DFT results

| compound | system | functional | d_min(I–Ru), adsorbate I to surface Ru [Å] | length of the I–H bond in the adsorbed state [Å] |
|---|---|---|---|---|
| HI on the COD-covered Ru(0001) surface (1.3 COD nm⁻²) | 1.59 nm² cell, cod: 1,5-cyclooctadiene | rev-vdW-DF2 | 2.71 | 1.78 |